Calculated properties

Q: What does r2SCAN with HSE06's shift give for glassy La0.53Si0.3Ta0.17O1.82 (remark: a learned potential made the glass)?
A: The calculated optical band gap (Tauc) is 5.43 eV and the n(633 nm) is 1.920.

Task: estimate the r2SCAN with HSE06's shift result for amorphous As23Si7Se70 (remark: a learned potential made the glass; this method failed a lab check: Tauc gap, between like materials).
Answer: calculated optical band gap (Tauc) 1.66 eV

Task: estimate the r2SCAN with HSE06's shift result for glassy silicon strontium yttrium aluminum oxynitride (Sr/(Si+Sr+Y+Al) = 0.21, Y/(Si+Sr+Y+Al) = 0.09, Al/(Si+Sr+Y+Al) = 0.07, N/(N+O) = 0.17) (remark: a learned potential made the glass).
Answer: calculated optical band gap (Tauc) 5.64 eV and n(633 nm) 1.694

Task: estimate the r2SCAN with HSE06's shift result for amorphous Si84Ba6Al5B5 oxynitride with 41% N (remark: a learned potential made the glass).
Answer: calculated optical band gap (Tauc) 4.97 eV and n(633 nm) 1.729

Task: estimate the r2SCAN with HSE06's shift result for amorphous Hf87Zr13 oxynitride with 6% N (remark: a learned potential made the glass).
Answer: calculated optical band gap (Tauc) 4.60 eV and n(633 nm) 2.150

Task: estimate the r2SCAN with HSE06's shift result for amorphous Hf51Si25Ti19Al5 oxide (remark: a learned potential made the glass).
Answer: calculated optical band gap (Tauc) 4.50 eV and n(633 nm) 1.967

Task: estimate the r2SCAN with HSE06's shift result for glassy Ge0.34Te0.24Se0.42 (remark: a learned potential made the glass; this method failed a lab check: Tauc gap, between like materials).
Answer: calculated optical band gap (Tauc) 0.928 eV

Q: What does r2SCAN with HSE06's shift give for glassy Ta0.92Ge0.08O2.46 (remark: a learned potential made the glass)?
A: The calculated optical band gap (Tauc) is 4.66 eV and the n(633 nm) is 2.086.